According to r²SCAN, a niobium dopant on an aluminum site (NbAl) in Al2Cu (I4/mcm) (chemical potentials bounded by the elemental phases or spontaneous vacancy formation, competing compounds not considered) (remark: not checked against measurements) has a solution energy of Nb under Cu-rich conditions, relative to bulk Nb of -0.16 eV and a solution energy of Nb under Al-rich conditions, relative to bulk Nb of 0.08 eV.
At the PBEsol on r2SCAN geometries level, a rhodium dopant on a silicon site (RhSi) in RuSi (Pm-3m) (remark: not checked against measurements) shows a heat of solution of rhodium (references: bulk Rh and bulk Si) of 2.23 eV.
At the HSE06 on r2SCAN geometries level, an extra La atom in amorphous Si4O5N2 (charge +3, Fermi level at mid-gap, mean over cells' lowest sites) (remark: not checked against measurements; a learned potential made the glass) shows a solution energy relative to a free La atom of -4.16 eV.
According to optB86b-vdW on r2SCAN geometries, Ta on Nb's site in NbC (Fm-3m) (remark: not checked against measurements) has a heat of solution of tantalum (references: bulk Ta and bulk Nb) of -0.12 eV.
According to r²SCAN, an Ni atom inserted into amorphous WO3 (q = +3, EF = Eg/2 above the VBM, average of the lowest-energy sites of all cells) (remark: not checked against measurements; a learned potential made the glass; charge or spin leaves the guest in some cells; the glass settled further in some cells) has a solution energy with bulk nickel as the reference state of -1.81 eV and a solution energy relative to a free Ni atom of -6.40 eV.
According to rev-vdW-DF2 on r2SCAN+rVV10 geometries, one N2 molecule in glassy As2Se3 (most stable location in one simulation box, center-to-nearest-atom distance in undisturbed glass: 2.76 Å, shortest contact: N···Se 3.13 Å) (remark: not checked against measurements; a learned potential made the glass) has a binding energy of the dissolved species in the host (free gas as zero, negative if bound) of 0.05 eV.
According to PBEsol on rescaled r2SCAN geometries, one N atom captured by the V monovacancy in VSi2 (P6222) (N neighboring 4 Si, incl. V vacancy formation, μ_N from N2(g), μ_V from pure V) (remark: not checked against measurements) has an energy of solution ΔE_sol (ZPE not included) of 4.03 eV and a dissolution energy with r2SCAN zero-point correction of 4.05 eV.
According to r²SCAN, interstitial S in AuAl2 (Fm-3m) (most stable site, S takes a site of Au and pushes that atom out, S next to 4 Al, host Au displaced off the lattice sites, S taken from S2 gas) (remark: not checked against measurements; the lowest interstitial has a host atom off its site, which may take a high barrier to reach; in the undisturbed crystal it would dissolve less, bind to vacancies more strongly and perhaps move faster) has an energy of solution ΔE_sol (ZPE not included) of 1.07 eV and a ZPE-corrected solution energy of 1.08 eV.
At the PBEsol on r2SCAN geometries level, an added tungsten atom in amorphous SiO2 of normal density made by bond switching (in the 0 charge state, mean over the most stable site of each cell) (remark: not checked against measurements; the glass is a bond-switching model; this method may prefer other sites) shows a solution energy with bulk tungsten as the reference state of 5.69 eV and a solution energy relative to a free W atom of -3.45 eV.
According to r²SCAN, a beryllium dopant on a carbon site (BeC) in TiC (Fm-3m) (remark: not checked against measurements) has a dissolution energy of Be with bulk Be and diamond as reference states of 3.07 eV.
At the RPBE on r2SCAN geometries level, Hf on V's site in VN (P-6m2) (remark: not checked against measurements) shows a heat of solution of hafnium (references: bulk Hf and bulk V) of 0.93 eV.
At the r²SCAN level, a chromium dopant on a titanium site (CrTi) in Al3Ti (I4/mmm) (remark: not checked against measurements) shows a heat of solution of chromium (references: bulk Cr and bulk Ti) of 1.31 eV.
According to rev-vdW-DF2 on r2SCAN+rVV10 geometries, one Ar atom in amorphous GeO2 (at one cell's lowest site, centred 3.38 Å from the nearest atom of the undisturbed glass, closest contact Ar to O 3.39 Å) (remark: not checked against measurements; a learned potential made the glass) has a binding energy of the dissolved species in the host (free gas as zero, negative if bound) of -0.22 eV.
At the r²SCAN level, carbon trapped by the nitrogen vacancy in MoN (Pnma) (6-fold Mo-coordinated C, relative to the defect-free host, chemical potentials of diamond and pure N) (remark: not checked against measurements; the defect's cell may have distorted, which slightly raises its energy) shows an energy of solution ΔE_sol (ZPE not included) of 0.97 eV.
According to RPBE on r2SCAN geometries, a bismuth dopant on a tantalum site (BiTa) in Ta4N5 (I4/m) (chemical potentials bounded by the elemental phases or spontaneous vacancy formation, competing compounds not considered) (remark: not checked against measurements) has a solution energy of Bi under Ta-rich conditions, relative to bulk Bi of 7.28 eV and a solution energy of Bi under N-rich conditions, relative to bulk Bi of 5.51 eV.
According to PBEsol on r2SCAN geometries, a tin dopant on a nitrogen site (SnN) in AlTi2N (P63/mmc) (remark: not checked against measurements) has a solution energy of Sn relative to bulk Sn and N2 of 10.18 eV.
According to optB86b-vdW on r2SCAN geometries, Bi on C's site in W2C (P-31m) (the lowest of the inequivalent sites, rich limits set by the pure elements or spontaneous vacancies, ignoring other compounds) (remark: not checked against measurements) has a solution energy of Bi under W-rich conditions, relative to bulk Bi of 8.88 eV and a solution energy of Bi under C-rich conditions, relative to bulk Bi of 9.04 eV.
At the r2SCAN+rVV10 level, one N2 molecule in glassy TiSi2O6 (most stable location in one simulation box, center-to-nearest-atom distance in undisturbed glass: 3.12 Å, shortest contact: N···Ti 2.60 Å) (remark: not checked against measurements; a learned potential made the glass; bonds of the glass change) shows a binding energy of the dissolved species in the host (free gas as zero, negative if bound) of -0.38 eV and a ZPE term in the dissolution energy of 0.04 eV.
At the r²SCAN level, Hf on Al's site in V2AlC (P63/mmc) (remark: not checked against measurements) shows a heat of solution of hafnium (references: bulk Hf and bulk Al) of 0.92 eV.
According to PBE0-D3(BJ) on r2SCAN+rVV10 geometries, one Ar atom in silicon-rich amorphous SiN:H containing 13 at.% hydrogen (modeled as Si52N56H16) (most stable location in one simulation box, center-to-nearest-atom distance in undisturbed glass: 2.57 Å, shortest contact: Ar···H 2.66 Å) (remark: not checked against measurements; the glass is a bond-switching model) has a binding energy of the dissolved species in the host (free gas as zero, negative if bound) of -0.19 eV.
At the r²SCAN level, an K atom inserted into amorphous Ti42Si8N50 (relaxation started from the biggest holes in the network, averaged over sites) (remark: not checked against measurements; a learned potential made the glass) shows a solution energy with bulk potassium as the reference state of 0.89 eV.
According to optB86b-vdW on r2SCAN geometries, a germanium dopant on a boron site (GeB) in ZrB2 (P6/mmm) (remark: not checked against measurements; may not be converged with the cell's size) has a heat of solution of germanium (references: bulk Ge and bulk B) of 3.20 eV.
According to HSE06 on r2SCAN geometries, an Co atom inserted into amorphous Al3O3N (q = +3, EF = Eg/2 above the VBM, average of the lowest-energy sites of all cells) (remark: not checked against measurements; a learned potential made the glass) has a solution energy relative to a free Co atom of -0.62 eV.
According to PBEsol on rescaled r2SCAN geometries, interstitial He in Ru2Al3 (I4/mmm) (most stable site, He taken from He gas) (remark: not checked against measurements) has an energy of solution ΔE_sol (ZPE not included) of 4.06 eV and a dissolution energy with r2SCAN zero-point correction of 4.16 eV.
At the r2SCAN+rVV10 on r2SCAN geometries level, an Ni atom inserted into amorphous As2Se3 (q = +3, EF = Eg/2 above the VBM, average of the lowest-energy sites of all cells) (remark: not checked against measurements; a learned potential made the glass; charge or spin leaves the guest in some cells; the guest binds to a flaw of the glass in some cells) shows a solution energy with bulk nickel as the reference state of 1.62 eV and a solution energy relative to a free Ni atom of -3.23 eV.
According to r2SCAN+rVV10 on r2SCAN geometries, an Ni atom inserted into amorphous TiSi2O6 (q = +2, EF = Eg/2 above the VBM, average of the lowest-energy sites of all cells) (remark: not checked against measurements; a learned potential made the glass; the glass settled further in some cells) has a solution energy with bulk nickel as the reference state of 0.32 eV and a solution energy relative to a free Ni atom of -4.52 eV.
According to r2SCAN+rVV10 on rescaled r2SCAN geometries, a boron interstitial (B_i) in TiSi2 (Cmcm) (minimum-energy position, 3 Si and 2 Ti around B, α-B (rhombohedral) as the reservoir) (remark: not checked against measurements) has an energy of solution ΔE_sol (ZPE not included) of 2.34 eV.
At the optB86b-vdW on r2SCAN geometries level, a bismuth dopant on a nitrogen site (BiN) in Ta4N3 (I4/mmm) (vacancy-ordered rock-salt structure, lowest-energy inequivalent site) (remark: not checked against measurements) shows a solution energy of Bi relative to bulk Bi and N2 of 11.93 eV.
At the r²SCAN level, Mn on Nb's site in NbB2 (P6/mmm) (remark: not checked against measurements; the ideal crystal is unstable in this method) shows a heat of solution of manganese (references: bulk Mn and bulk Nb) of 1.14 eV.
According to PBEsol on r2SCAN geometries, a germanium interstitial (Ge_i) in NbSi2 (P6222) (remark: not checked against measurements; it pushes an atom of Si off its site) has an E_sol(Ge) vs. bulk Ge of 3.61 eV.
According to RPBE on r2SCAN geometries, a scandium dopant on a silicon site (ScSi) in Ni2Si (Pnma) (remark: not checked against measurements) has a heat of solution of scandium (references: bulk Sc and bulk Si) of 0.58 eV.
According to RPBE on r2SCAN geometries, Ag on Nb's site in Nb (Im-3m) (remark: not checked against measurements) has an E_sol(Ag) vs. bulk Ag of 0.53 eV.